According to r2SCAN+rVV10, the reaction Si-H* + SiH2I2 → Si-SiH2I* + HI on Si(100)-(2×1), with one H on each dimer atom (1.18 nm² cell) (remark: not checked against measurements; other bonds change too) has a ΔE, separated reactants → adsorbed products of 0.23 eV, a reaction energy to the fully separated products, referenced to the separated reactants of 0.44 eV and a product desorption energy of 0.21 eV.

At the HISS level, a substitutional nitrogen impurity (N_O) in low-density (5.53 g cm⁻³) amorphous InGaZnO$_{4}$ (E$_{F}$ = E$_{CBM}$, chemical potentials from ½N$_{2}$ and ½O$_{2}$, O site with bonds of 1.82 Å to Zn, 1.90 Å to Ga, and 2.21 and 2.49 Å to In before substitution) (remark: a learned potential made the glass; not checked against measurements, and a related check on crystals missed; a single hole may be bound too weakly; one site in one model) shows a defect formation energy, q = 0 of 4.77 eV.